{"formula": "SnGa₂Te", "sg": "I4̄2d", "case": "at 600 kelvin", "xc": "r2SCAN+rVV10", "50% thermal conductivity accumulation frequency [cm-1]": 28, "90% thermal conductivity accumulation frequency [cm-1]": 80}
{"formula": "LaCo3Cr4O12", "sg": "Im-3", "case": "at 300 K", "xc": "r2SCAN+U", "50% thermal conductivity accumulation frequency [cm-1]": 79, "90% thermal conductivity accumulation frequency [cm-1]": 247}